| compound | space group | method | magnetic moment [μB per atom] |
|---|---|---|---|
| tetragonal ordered Ba3Sn0.125Ge0.875O5 | I-4m2, No. 119 | r2SCANh | 0.00 |
| orthorhombic Cs2PtAs2 | Cmcm, No. 63 | HSE06 | 0.00 |